| Crystal | System | Functional | Ionization energy [eV] |
|---|---|---|---|
| groatite (NaCaMn2(HPO4)2(PO4)) | (010) facet, terminated by half a layer of H4O4, with Na beneath, from the bulk band edges | HSE06 | 6.6 |